First-principles data

1. Am2GeMoO8 in No. 82: r2SCAN shifted to the HSE06 gap computed onset above band gap 0.16 eV, onset of direct absorption at 10 per μm 2.85 eV, direct absorption at 589 nm 0.00 per μm, efficiency of an ideal solar cell 0.5 μm thick by direct absorption 11.1 %
2. Tl4Y3BiS8 in No. 166: r2SCAN+rVV10 shifted to the HSE06 gap computed onset above band gap 0.74 eV, onset of direct absorption at 10 per μm 2.90 eV, direct absorption at 589 nm 0.00 per μm, efficiency of an ideal solar cell 0.5 μm thick by direct absorption 10.2 %
3. SrCaMnNbO6 in No. 119: r2SCAN+U shifted to the HSE06 gap computed onset above band gap 0.48 eV, onset of direct absorption at 10 per μm 5.19 eV, direct absorption at 589 nm 0.00 per μm, efficiency of an ideal solar cell 0.5 μm thick by direct absorption 5.5 %
4. C16H10Cu3N7S3 in P1: r2SCAN+rVV10 shifted to the HSE06 gap computed onset above band gap 0.07 eV, onset of direct absorption at 10 per μm 3.63 eV, direct absorption at 589 nm 0.00 per μm, efficiency of an ideal solar cell 0.5 μm thick by direct absorption 12.0 %
5. Cs4Na2BiSb in No. 187: r2SCAN shifted to the HSE06 gap+SOC computed onset above band gap 0.43 eV, onset of direct absorption at 10 per μm 1.48 eV, direct absorption at 589 nm 28 per μm, efficiency of an ideal solar cell 0.5 μm thick by direct absorption 9.7 %
6. K3CeU2Te6 in No. 12: r2SCAN+rVV10 shifted to the HSE06 gap computed onset above band gap 0.03 eV, onset of direct absorption at 10 per μm 1.54 eV, direct absorption at 589 nm 8.6 per μm, efficiency of an ideal solar cell 0.5 μm thick by direct absorption 32.4 %
7. CsRbAgBi in No. 40: r2SCAN shifted to the HSE06 gap+SOC computed onset above band gap 0.45 eV, onset of direct absorption at 10 per μm 1.83 eV, direct absorption at 589 nm 26 per μm, efficiency of an ideal solar cell 0.5 μm thick by direct absorption 21.0 %
8. Cs2KAlBi2 in No. 72: r2SCAN shifted to the HSE06 gap+SOC computed onset above band gap 0.20 eV, onset of direct absorption at 10 per μm 1.62 eV, direct absorption at 589 nm 22 per μm, efficiency of an ideal solar cell 0.5 μm thick by direct absorption 19.6 %